compound	symmetry	case	functional	remark	result	experimental value
Zr4AuGa	P4/mcc	neutral Zr vacancy, 24-atom supercell	DFT-HSE06	-	DOS within ~0.4 eV of EF 0.828 states/eV per atom	-
Mg3V2O8	Cmce	Cr substituting for Mg (site 1 of 2), 1 in 6	r2SCAN+rVV10	-	net spin magnetisation per cell 4 μ_B	-
TaCrAlC	-	slab cut parallel to the (10-10) plane, around 8 Å in thickness, indices relative to the ordered structure's axes, outermost Al exchanged for Ti	DFT-PBEsol	doubtful	DOS within ~0.2 eV of EF 0.796 states/eV per atom; degree of spin polarisation around EF -0.74 %; maximum local spin moment 2.078 μ_B	-
PtV2Te6	C2/m	-	PET-OMat-S (machine-learned potential)	doubtful: it includes the strain energy of another functional's geometry	formation enthalpy -0.34 eV per atom	-
wurtzite-stannite copper zinc germanium sulfide	Pmn2_1	W substituting for Ge, 1 of 4 replaced	DFT-PBEsol	doubtful	computed largest gap near EF 0.387 eV	undoped Cu2ZnGeS4 (orthorhombic, Pmn21): band gap 2.04 eV
InGa6P3As4	P1	-	DFT-r2SCAN	-	cell parameter a 3.979 Å; b 6.900 Å; lattice parameter c 11.97 Å	-
Ti2CrN3	C2/m	Bi substituting for Ti (site 2 of 3), 8.33% Bi-doped	DFT-r2SCAN	doubtful	DOS within ~0.4 eV of EF 0.360 states/eV per atom; degree of spin polarisation around EF -20.77 %; net spin magnetisation per cell 9.427 μ_B; maximum local spin moment 2.295 μ_B	-
BaIrGeO6	P312	(11-20) slab, slab thickness = 7.7 Å	DFT-r2SCAN	not the ground state	EA 5.90 eV	-
ordered Sc0.5Al0.5N	P4mm	neutral Al vacancy (site 1 of 3), 48-atom supercell	PBE0	doubtful: the moment doesn't fit the electron count, so bands are partly filled on this k-mesh	computed largest gap near EF 0.963 eV; computed electronic gap between occupied and empty levels 0.000 eV; net spin magnetisation per cell 0.750 μ_B; maximum local spin moment 0.162 μ_B	-
YH6Cu3O6Cl3	P-3m1	Se substituting for Cl (14-fold site), 1 in 6	DFT-r2SCAN	not the ground state	cell parameter a 6.767 Å; lattice parameter c 5.694 Å; average bond length at the dopant site (14 nearest neighbors) 2.906 Å; ΔV/V (per-atom volumes) 2.057 %	-
PdSeI2	P-1	(110) slab, slab thickness = 10.7 Å	DFT-HSE06	-	EA 4.89 eV	-
Mg2ZnSi	-	slab cut parallel to the (010) plane, around 8 Å in thickness, indices relative to the ordered structure's axes, outermost Mg exchanged for Al	DFT-HSE06	-	DOS within ~0.2 eV of EF 0.339 states/eV per atom	-
CsAgBr2	-	slab cut parallel to the (100) plane, roughly 10 angstroms thick	DFT-HSE06	-	computed minimum direct band gap 3.683 eV	-
InAl4P4As	Imm2	-	DFT-PBEsol	without LO-TO splitting	top zone-centre optical mode 451 cm⁻¹	-
Zr8N2O3	C2/m	(110) slab, slab thickness = 5.5 Å	HSE03	-	electron work function 3.19 eV	-
Li2ScMnS4	P2/m	neutral interstitial Cu, 32-atom supercell	DFT-r2SCAN	-	DOS within ~0.4 eV of EF 0.200 states/eV per atom; degree of spin polarisation around EF 99.26 %; net spin magnetisation per cell 17 μ_B; maximum local spin moment 4.165 μ_B	-
Ba3As2S8	P-3m1	-	rSCAN	doubtful: it includes the strain energy of another functional's geometry	formation enthalpy -1.29 eV per atom	-
calcium iodide	R-3m	two-dimensional (2D) nanosheet, thickness 1 layer	HSEsol	-	computed Eg 4.97 eV	bulk CaI2 (P-3m1): band gap 6.0 eV
In3S4	I4_1/amd	Ga substituting for In (6-fold site), 1 of 12 replaced	HISS	-	DOS within ~0.4 eV of EF 0.268 states/eV per atom	-
RaBe2P2	I4/mmm	(100) slab, slab thickness = 5.6 Å	r2SCAN+D3(BJ)-ATM	-	EA 3.61 eV	-
zircon-type gadolinium vanadate	-	Ba substituting for Gd, 1 of 6 replaced	DFT-PBEsol	-	computed largest gap near EF 2.763 eV; computed electronic gap between occupied and empty levels 0.000 eV	-
Fe2CoNi3	Cmmm	(010) surface, 5.2 Å film	DFT-PBEsol	-	electron work function 4.86 eV	-
alpha-TiCr2	-	Co substituting for Cr, 6.25% Co-doped	DFT-r2SCAN	-	DOS within ~0.4 eV of EF 0.679 states/eV per atom	-
MgVGe	P4/nmm	(100) slab, slab thickness = 5.7 Å	TASK	doubtful	net magnetization 0.50 μB/atom	-